OH-terminated α-cristobalite SiO2(101) with 4.9 single Si-OH groups per nm², band of the C-C stretch of CH bonded to two C and Mg (mixed with the bend of CH bonded to two C and Mg; the higher in wavenumber of 2 such; 2 modes per cell) at the reacting site after the step O-SiMe3* + MgCp2 → O-Mg(C5H5)* + Si(C5H5)Me3 (earlier: SiMe3(NMe2) binds at O-H and loses NMe2 as HNMe2), cell area 1.6 nm² by rev-vdW-DF2 (remark: such values missed their lab check in r2SCAN+rVV10; the product may have lower forms) => harmonic wavenumber (intensity-weighted mean) 1344 cm-1